First-principles data

With DFT-PBEsol, we obtain for Cd2PCl (space group R3m, rhombohedral) (ε_biax = +2.4% in the (0001) plane) a unit-cell parameter a of 4.392 Å, a length of lattice vector c of 20.12 Å, a density ρ of 4.316 g/cc, a mean distance to the closest neighbouring atom of 2.546 Å, a shortest Cl–neighbor distance in the first coordination shell of 2.769 Å and a largest Cl–ligand distance in the first coordination shell of 2.993 Å.